the aqueous oxidation of the Si-Si bond of SiHF-Si on an edge of a ten-atom cage cut from silicon and capped with H, as on a (100) face (a cluster model of silicon) by H2O2 with NH3, 3 further explicit waters, etchant at 1 mol/L, its parts already together, multistep oxidation by LC-ωPBE-D3(BJ)/SMD//B3LYP-D4 (remark: this method missed its lab check) → Gibbs energy of the reactant complex relative to the separated reactants (25 °C) 25.8 kJ/mol, Gibbs energy of the intermediate relative to the separated reactants (adduct, 25 °C) 3.9 kJ/mol, Gibbs energy of the second transition state relative to the separated reactants (Si-O forms, Si-Si breaks, O-O breaks and H transfer, 25 °C) 42.8 kJ/mol, Gibbs energy of the product complex relative to the separated reactants (25 °C) -495.5 kJ/mol
reaction SiH₂(SiH₃)-SiH₃ + OH⁻ (Si-Si cleavage, aqueous, Si cluster model), with 2 extra explicit water molecules and 1 M etchant, via an associative route by ωB97M-V/C-PCM//B3LYP-D4 (remark: this method missed its lab check) → Gibbs energy of the reactant complex relative to the separated reactants (25 °C) 37.8 kJ/mol, Gibbs energy of the first transition state relative to the separated reactants (Si-O forms, 25 °C) 27.6 kJ/mol, Gibbs energy of the first intermediate relative to the separated reactants (adduct, 25 °C) 11.2 kJ/mol, Gibbs energy of the second transition state relative to the separated reactants (Si-Si breaks, 25 °C) 26.8 kJ/mol, Gibbs energy of the second intermediate relative to the separated reactants (with the bond broken and a new group on the center, 25 °C) 9.8 kJ/mol, Gibbs energy of the third transition state relative to the separated reactants (H transfer, 25 °C) 13.6 kJ/mol
the aqueous oxidation of the Si-H bond of SiH(SiH3)2-H (a cluster model of silicon) by HO2⁻, 4 further explicit waters, etchant at 1 mol/L, multistep oxidation by ωB97M-V/C-PCM//B3LYP-D4 (remark: this method missed its lab check) → Gibbs energy of the reactant complex relative to the separated reactants (25 °C) 23.9 kJ/mol, Gibbs energy of the first transition state relative to the separated reactants (Si-O forms, 25 °C) 26.2 kJ/mol, Gibbs energy of the intermediate relative to the separated reactants (adduct, 25 °C) 15.4 kJ/mol, Gibbs energy of the second transition state relative to the separated reactants (H-O forms, Si-H breaks and O-O breaks, 25 °C) 76.6 kJ/mol, Gibbs energy of the product complex relative to the separated reactants (25 °C) -413.1 kJ/mol
the aqueous cleavage of the Si-H bond of SiH(GeH3)2-H (a cluster model of SiGe) by OH⁻ with N(CH3)4⁺, 3 further explicit waters, etchant at 1 mol/L, its parts already together, associative path by PBE0-D3(BJ)/SMD//B3LYP-D4 (remark: this method missed its lab check) → Gibbs energy of the reactant complex relative to the separated reactants (25 °C) 23.6 kJ/mol, Gibbs energy of the first transition state relative to the separated reactants (Si-O forms, 25 °C) 50.1 kJ/mol, Gibbs energy of the first intermediate relative to the separated reactants (adduct, 25 °C) 22.1 kJ/mol, Gibbs energy of the second intermediate relative to the separated reactants (with the bond broken and a new group on the center, 25 °C) 48.9 kJ/mol, Gibbs energy of the product complex relative to the separated reactants (25 °C) -50.9 kJ/mol
the aqueous cleavage of the Si-C bond of SiF3-CH2Si(OH)3 (a cluster model of SiC or SiCO) by water, 3 further explicit waters, in pure water, associative path by ωB97M-V/SMD//B3LYP-D4 (remark: this method missed its lab check) → Gibbs energy of the reactant complex relative to the separated reactants (25 °C) 8.1 kJ/mol, Gibbs energy of the intermediate relative to the separated reactants (adduct, 25 °C) 20.6 kJ/mol, Gibbs energy of the second transition state relative to the separated reactants (Si-C breaks and 2 H transfers, 25 °C) 154.6 kJ/mol, Gibbs energy of the product complex relative to the separated reactants (25 °C) -69.1 kJ/mol
aqueous cleavage of the Si-C bond of SiF₃-CH₂F (a cluster model of a low-k film, as made or after a plasma) by OH⁻, with 3 extra explicit water molecules and 1 M etchant, via an associative route by DLPNO-CCSD(T)/CBS//B3LYP-D4 plus ωB97M-V/SMD solvation (remark: this method missed its lab check) → Gibbs energy of the reactant complex relative to the separated reactants (25 °C) 30.5 kJ/mol, Gibbs energy of the intermediate relative to the separated reactants (adduct, 25 °C) -79.8 kJ/mol, Gibbs energy of the second transition state relative to the separated reactants (Si-O forms, Si-C breaks and H transfer, 25 °C) 65.8 kJ/mol, Gibbs energy of the product complex relative to the separated reactants (25 °C) -186.8 kJ/mol
Ge-O bond breaking by acid hydrolysis (H₃O⁺, aqueous) in the Ge(OH)-OGeOH cluster model of GeO, with 3 extra explicit water molecules and 1 M etchant, via an associative route by ωB97M-V/SMD//B3LYP-D4 (remark: this method missed its lab check) → Gibbs energy of the reactant complex relative to the separated reactants (25 °C) 24.1 kJ/mol, Gibbs energy of the first transition state relative to the separated reactants (Ge-O forms, 25 °C) 29.4 kJ/mol, Gibbs energy of the first intermediate relative to the separated reactants (adduct, 25 °C) 0.0 kJ/mol, Gibbs energy of the second transition state relative to the separated reactants (H transfer, 25 °C) 5.7 kJ/mol, Gibbs energy of the second intermediate relative to the separated reactants (adduct, 25 °C) -10.3 kJ/mol, Gibbs energy of the third intermediate relative to the separated reactants (adduct, 25 °C) 12.2 kJ/mol
aqueous cleavage of the Si-O bond of Si(OH)3-OB(OH)3⁻ (a cluster model of borosilicate glass) by water (helped by NH3), with 3 extra explicit water molecules and 1 M etchant, via an associative route by r2SCAN-D4/SMD//B3LYP-D4 (remark: this method missed its lab check) → Gibbs energy of the reactant complex relative to the separated reactants (25 °C) 13.2 kJ/mol, Gibbs energy of the first transition state relative to the separated reactants (Si-O forms and H transfer, 25 °C) 49.0 kJ/mol, Gibbs energy of the first intermediate relative to the separated reactants (adduct, 25 °C) 50.3 kJ/mol, Gibbs energy of the second intermediate relative to the separated reactants (adduct, 25 °C) 38.5 kJ/mol, Gibbs energy of the third transition state relative to the separated reactants (Si-O breaks, 25 °C) 45.4 kJ/mol, Gibbs energy of the product complex relative to the separated reactants (25 °C) 4.4 kJ/mol
Si–Si bond breaking by F⁻ attack on SiH(SiH₃)₂-SiH₃ in water (cluster model for Si), with 3 extra explicit water molecules and 1 M etchant, via an associative route by ωB97M-V/C-PCM//B3LYP-D4 (remark: this method missed its lab check) → Gibbs energy of the reactant complex relative to the separated reactants (25 °C) 36.9 kJ/mol, Gibbs energy of the first intermediate relative to the separated reactants (adduct, 25 °C) 52.9 kJ/mol, Gibbs energy of the second intermediate relative to the separated reactants (with the bond broken and a new group on the center, 25 °C) 102.7 kJ/mol, Gibbs energy of the third transition state relative to the separated reactants (Si-O forms and H transfer, 25 °C) 103.0 kJ/mol, Gibbs energy of the product complex relative to the separated reactants (25 °C) -19.5 kJ/mol
H₃PO₄-mediated hydrolytic Ge–Ge scission of Ge(GeH₃)₃-GeH₃, a cluster model for germanium, in water, 1 M etchant, +3 explicit H2O, direct reaction, no adduct formed by ωB97M-V/C-PCM//B3LYP-D4 (remark: this method missed its lab check) → Gibbs energy of the reactant complex relative to the separated reactants (25 °C) 45.8 kJ/mol, Gibbs energy of the first transition state relative to the separated reactants (Ge-O forms and Ge-Ge breaks, 25 °C) 186.5 kJ/mol, Gibbs energy of the intermediate relative to the separated reactants (with the bond broken and a new group on the center, 25 °C) 196.4 kJ/mol
HF-induced splitting of the Si–N bond in a water-solvated silicon nitride cluster (SiF₃-N(SiH₃)₂), with 2 extra explicit water molecules and 1 M etchant, via an associative route by ωB97M-V/C-PCM//B3LYP-D4 (remark: this method missed its lab check) → Gibbs energy of the reactant complex relative to the separated reactants (25 °C) 34.6 kJ/mol, Gibbs energy of the first transition state relative to the separated reactants (Si-F forms and H transfer, 25 °C) 42.7 kJ/mol, Gibbs energy of the first intermediate relative to the separated reactants (adduct, 25 °C) 32.2 kJ/mol, Gibbs energy of the second transition state relative to the separated reactants (2 H transfers, 25 °C) 40.5 kJ/mol, Gibbs energy of the second intermediate relative to the separated reactants (adduct, 25 °C) 7.7 kJ/mol, Gibbs energy of the third transition state relative to the separated reactants (Si-O forms, 25 °C) 16.0 kJ/mol
Ge-Si bond oxidation by H₂O₂ + NH₃ in water (SiGe, cluster model GeH(SiH₃)(OH)-SiH₃), microsolvated by 3 additional waters, 1 M etchant with its components preassociated, oxidation via a stepwise route by PBE0-D3(BJ)/SMD//B3LYP-D4 (remark: this method missed its lab check) → Gibbs energy of the reactant complex relative to the separated reactants (25 °C) 20.4 kJ/mol, Gibbs energy of the first transition state relative to the separated reactants (Si-O forms and H transfer, 25 °C) 51.1 kJ/mol, Gibbs energy of the intermediate relative to the separated reactants (with the bond whole, 25 °C) 38.7 kJ/mol, Gibbs energy of the second transition state relative to the separated reactants (Ge-O forms, Ge-Si breaks, O-O breaks and 2 H transfers, 25 °C) 59.0 kJ/mol, Gibbs energy of the product complex relative to the separated reactants (25 °C) -407.4 kJ/mol